| Formula | Space group | Method | Result |
|---|---|---|---|
| orthorhombic AgRb2I3 | Pnma | r2SCAN+rVV10 | electron DOS mass m_de 0.34 m_0; conduction band effective density of states N_c at 300 K 4.9e+18 per cm³; energy distance from the lowest conduction band to the next 0.24 eV; m_h 6.0 m_0; density of states effective mass of holes 6.6 m_0; effective DOS N_v (T = 300 K) 4.3e+20 per cm³ |
| Rb2GeO2Se | C2/m | r2SCAN+rVV10 | electron DOS mass m_de 0.41 m_0; conduction band effective density of states N_c at 300 K 6.5e+18 per cm³; energy distance from the lowest conduction band to the next 1.86 eV; m_h 3.1 m_0; density of states effective mass of holes 4.8 m_0; effective DOS N_v (T = 300 K) 2.6e+20 per cm³ |
| Cs2CdZn2S4 | C2/m | r2SCAN+rVV10 | electron DOS mass m_de 0.27 m_0; conduction band effective density of states N_c at 300 K 3.6e+18 per cm³; energy distance from the lowest conduction band to the next 0.60 eV; m_h 1.1 m_0; density of states effective mass of holes 3.1 m_0; effective DOS N_v (T = 300 K) 1.4e+20 per cm³ |
| orthorhombic Ag2NdTlS3 | Pnma | r²SCAN | electron DOS mass m_de 0.86 m_0; conduction band effective density of states N_c at 300 K 2e+19 per cm³; energy distance from the lowest conduction band to the next 0.00 eV; m_h 1.2 m_0; density of states effective mass of holes 1.8 m_0; effective DOS N_v (T = 300 K) 6.1e+19 per cm³ |
| AgCrSe2 | P-3m1 | r²SCAN | electron DOS mass m_de 0.68 m_0; conduction band effective density of states N_c at 300 K 1.4e+19 per cm³; energy separation to the next conduction band of the same spin 1.20 eV; energy of the opposite-spin conduction band minimum above the CBM 1.04 eV; m_h 0.72 m_0; density of states effective mass of holes 1.4 m_0 |
| monoclinic NaNpO5P | C2/c | r²SCAN | electron DOS mass m_de 4.8 m_0; conduction band effective density of states N_c at 300 K 2.7e+20 per cm³; energy separation to the next conduction band of the same spin 0.06 eV; energy of the opposite-spin conduction band minimum above the CBM 0.47 eV; m_h 4.6 m_0; density of states effective mass of holes 4.8 m_0 |
| LaAtCl2 | P21/m | r2SCAN+rVV10 | electron DOS mass m_de 17 m_0; conduction band effective density of states N_c at 300 K 1.7e+21 per cm³; energy distance from the lowest conduction band to the next 0.00 eV; m_h 1.5 m_0; density of states effective mass of holes 3.4 m_0; effective DOS N_v (T = 300 K) 1.5e+20 per cm³ |
| tetragonal Cu2CeTlF8 | I422 | r2SCAN+U | electron DOS mass m_de 4.9 m_0; conduction band effective density of states N_c at 300 K 2.7e+20 per cm³; energy separation to the next conduction band of the same spin 0.04 eV; energy of the opposite-spin conduction band minimum above the CBM 2.39 eV; m_h 18 m_0; density of states effective mass of holes 11 m_0 |
| tetragonal SrBeO4H4 | I4_1/acd | r²SCAN | electron DOS mass m_de 0.52 m_0; conduction band effective density of states N_c at 300 K 9.4e+18 per cm³; energy distance from the lowest conduction band to the next 1.61 eV; m_h 3.1 m_0; density of states effective mass of holes 3.7 m_0; effective DOS N_v (T = 300 K) 1.8e+20 per cm³ |
| triclinic MoCu2RbBr8 | P-1 | r2SCAN+U+rVV10 | electron DOS mass m_de 5.3 m_0; conduction band effective density of states N_c at 300 K 3e+20 per cm³; energy separation to the next conduction band of the same spin 0.12 eV; m_h 4.9 m_0; density of states effective mass of holes 7.6 m_0; effective DOS N_v (T = 300 K) 5.2e+20 per cm³ |
| monoclinic C10H18Cl2N2O4Zn | C2/c | r2SCAN+rVV10 | electron DOS mass m_de 1.6 m_0; conduction band effective density of states N_c at 300 K 5.1e+19 per cm³; energy distance from the lowest conduction band to the next 0.05 eV; m_h 3.2 m_0; density of states effective mass of holes 5.7 m_0; effective DOS N_v (T = 300 K) 3.5e+20 per cm³ |
| triclinic C4N5S3 | P-1 | r2SCAN+rVV10 | electron DOS mass m_de 6.7 m_0; conduction band effective density of states N_c at 300 K 4.3e+20 per cm³; energy separation to the next conduction band of the same spin 0.00 eV; m_h 5.0 m_0; density of states effective mass of holes 6.9 m_0; effective DOS N_v (T = 300 K) 4.5e+20 per cm³ |
| NaTcO(PO4) | C2/c | r²SCAN | electron DOS mass m_de 8.2 m_0; conduction band effective density of states N_c at 300 K 5.9e+20 per cm³; energy separation to the next conduction band of the same spin 0.00 eV; m_h 1.0 m_0; density of states effective mass of holes 7.5 m_0; effective DOS N_v (T = 300 K) 5.2e+20 per cm³ |
| triclinic VSn2TlBr8 | P-1 | r2SCAN+U+rVV10 | electron DOS mass m_de 3.9 m_0; conduction band effective density of states N_c at 300 K 1.9e+20 per cm³; energy separation to the next conduction band of the same spin 1.06 eV; energy of the opposite-spin conduction band minimum above the CBM 1.29 eV; m_h 2.3 m_0; density of states effective mass of holes 3.3 m_0 |
| FeSb3(PO4)6 | R3 | r2SCAN+U | electron DOS mass m_de 20 m_0; conduction band effective density of states N_c at 300 K 2.3e+21 per cm³; energy separation to the next conduction band of the same spin 0.01 eV; energy of the opposite-spin conduction band minimum above the CBM 0.21 eV; m_h 23 m_0; density of states effective mass of holes 11 m_0 |
| trigonal BaSnP2O8 | P-3 | r²SCAN | electron DOS mass m_de 0.65 m_0; conduction band effective density of states N_c at 300 K 1.3e+19 per cm³; energy distance from the lowest conduction band to the next 2.90 eV; m_h 2.2 m_0; density of states effective mass of holes 3.9 m_0; effective DOS N_v (T = 300 K) 2e+20 per cm³ |
| monoclinic MoIn2NaF8 | C2/m | r2SCAN+U | electron DOS mass m_de 2.9 m_0; conduction band effective density of states N_c at 300 K 1.3e+20 per cm³; energy separation to the next conduction band of the same spin 1.37 eV; energy of the opposite-spin conduction band minimum above the CBM 0.03 eV; m_h 3.9 m_0; density of states effective mass of holes 3.6 m_0 |
| monoclinic NbTiYO6 | P2_1/c | r²SCAN | electron DOS mass m_de 7.5 m_0; conduction band effective density of states N_c at 300 K 5.2e+20 per cm³; energy distance from the lowest conduction band to the next 0.00 eV; m_h 2.4 m_0; density of states effective mass of holes 2.5 m_0; effective DOS N_v (T = 300 K) 9.8e+19 per cm³ |
| monoclinic PaMgRb2Se4 | P2/m | r2SCAN+rVV10 | electron DOS mass m_de 8.2 m_0; conduction band effective density of states N_c at 300 K 5.9e+20 per cm³; energy separation to the next conduction band of the same spin 0.09 eV; density of states effective mass of holes 19 m_0; effective DOS N_v (T = 300 K) 2e+21 per cm³; splitting between the top valence band and the next same-spin band 0.07 eV |
| triclinic PdLi2NaCl6 | P1 | r²SCAN | electron DOS mass m_de 7.4 m_0; conduction band effective density of states N_c at 300 K 5e+20 per cm³; energy of the opposite-spin conduction band minimum above the CBM 0.14 eV; m_h 8.9 m_0; density of states effective mass of holes 5.9 m_0; effective DOS N_v (T = 300 K) 3.6e+20 per cm³ |
| Ag8GeS6 | Pna21 | r²SCAN | electron DOS mass m_de 0.21 m_0; conduction band effective density of states N_c at 300 K 2.4e+18 per cm³; energy distance from the lowest conduction band to the next 0.89 eV; m_h 2.5 m_0; density of states effective mass of holes 2.1 m_0; effective DOS N_v (T = 300 K) 7.7e+19 per cm³ |
| trigonal La3LiB2O8 | P-3m1 | r²SCAN | electron DOS mass m_de 3.4 m_0; conduction band effective density of states N_c at 300 K 1.6e+20 per cm³; energy distance from the lowest conduction band to the next 0.00 eV; m_h 2.9 m_0; density of states effective mass of holes 5.1 m_0; effective DOS N_v (T = 300 K) 2.9e+20 per cm³ |
| orthorhombic Rb5GeP3 | Pnma | r2SCAN+rVV10 | electron DOS mass m_de 1.7 m_0; conduction band effective density of states N_c at 300 K 5.3e+19 per cm³; energy distance from the lowest conduction band to the next 0.00 eV; m_h 3.2 m_0; density of states effective mass of holes 4.3 m_0; effective DOS N_v (T = 300 K) 2.2e+20 per cm³ |
| orthorhombic TlK4Cl5 | Immm | r2SCAN+rVV10 | electron DOS mass m_de 3.2 m_0; conduction band effective density of states N_c at 300 K 1.5e+20 per cm³; energy distance from the lowest conduction band to the next 0.13 eV; m_h 1.0 m_0; density of states effective mass of holes 5.5 m_0; effective DOS N_v (T = 300 K) 3.2e+20 per cm³ |